Simulation summary

With ωB97X-D3(BJ), we obtain for the reactant complex of the gas-phase ligand exchange Ir(acac)(cod) + AlH3 → IrH(cod) + AlH2(acac) (singlet; acac: acetylacetonate, cod: 1,5-cyclooctadiene) a r(Ir–O) of the scissile bond of 2.03 angstrom, an Ir-O Mayer bond order (bond broken by the reaction) of 1.00, a r(Al–H) of the scissile bond of 1.60 angstrom, an Al-H Mayer bond order (bond broken by the reaction) of 0.91, an Ir-H bond distance (bond that forms during the reaction) of 3.17 angstrom and a bond order (Mayer) of the Ir–H bond formed on going from reactants to products of 0.03. With DFT-r2SCAN, we obtain for a Zn atom (bonded to 4 O; to 5 O without the defect; 3.33 Å from the defect) at an O vacancy holding two H (charge +2; as one H on metal and a hydroxyl; the missing O was bonded to 1 In, 1 Ga and 2 Zn; nearest metals Ga at 1.9 Å, Zn at 2.1 Å, Zn at 2.5 Å, In at 2.6 Å and Ga at 3.5 Å) in a-InGaZnO4 cooled at a rate of 3 × 10¹² K/s (remark: not checked against measurements; a learned potential made the glass; includes a lasting rearrangement of the glass; without the cell's charged background, about 0.2 eV higher per unit of positive charge; with the core hole its sign may differ) an initial-state Zn 1s core-level shift (CLS) from the mean Zn binding energy in the defect-free film of 0.20 eV and an initial-state ΔBE(Zn 1s) vs. the same atom without the defect of 0.62 eV. With a mean-field microkinetic model on rev-vdW-DF2 (worse than guessing on published processes), we obtain for thermal ALD of Mo3Si on Si-terminated Mo3Si(110) from MoBr4, then SiHCl3, then H2 (doses: 10 Pa for 2 s then 100 Pa for 10 s then 100 Pa for 10 s, with 5 s purges) (remark: this model missed its lab check; growth from the precursor alone may be false; self-limited growth, off the film's composition; the amount may depend on the film's assumed reach) a net GPC (Mo, 200 °C) of 2.5 atoms/nm², a net GPC (Si, 200 °C) of 1.5 atoms/nm², a net GPC (Mo, 300 °C) of 11 atoms/nm², a net GPC (Si, 300 °C) of 22 atoms/nm², a net GPC (Mo, 400 °C) of 12 atoms/nm² and a net GPC (Si, 400 °C) of 23 atoms/nm². Calculations on the reaction Si-O + NH3 → Si-NH2 + H-O of one molecule with one Si-O bond in fluorosilicate glass (SiOF) with 7% F (modelled as Si36F8O68) (at the bond with the lowest transition state found) with rev-vdW-DF2 on r2SCAN+rVV10 geometries (remark: barely checked against measurements; the glass is a bond-switching model; probably about 0.2 eV too low, to judge by coupled cluster on molecules; includes the molecule's move from another atom, where it may react more easily) yield an Ea (from the molecule's lowest state next to the bond) of 0.72 eV. With BEEF-vdW on rescaled rev-vdW-DF2 geometries, we obtain for Ni/Si-terminated NiSi(111) with one Ni atom 1.7 Å below the surface replaced by Rh (indices refer to a cell with b < a < c) (remark: the same calculation in rev-vdW-DF2 missed its lab check on pure metals) a Rh-for-Ni substitutional energy E_subst (reference states: pure solid Rh, pure ferromagnetic solid Ni) of -0.48 eV and a segregation energy relative to the equivalent site 4.0 Å below the surface (negative if this site is favored) of -0.01 eV. Calculations on gaseous TiHCl2 (name: dichlorohydridotitanium) with ωB97M-V without VV10//ωB97X-D3(BJ) yield a μ of 0.29 D. Calculations on the gas-phase reaction Y(OtBu)3 + NH3 → Y(NH2)(OtBu)2 + tBuOH with PBE0-D3(BJ) yield a transition-state imaginary wavenumber (magnitude) of 488 cm-1, a N-H distance of the breaking bond at the TS of 1.476 angstrom, an Y-O distance of the breaking bond at the TS of 2.287 angstrom, a forming O-H bond length in the transition state of 1.108 angstrom and a forming Y-N bond length in the transition state of 2.309 angstrom. Calculations on interstitial H in β-Si3N4 (space group P63/m) (charge -1, Cs symmetry, atom: the defect's H, with 2 Si as neighbours) with DFT-r2SCAN yield a ∠(Si–H–Si) of 108 °.